Simulation summary

## Cs2RbUF8 in #119
r2SCAN+U results
theoretical E_g: 1.70 eV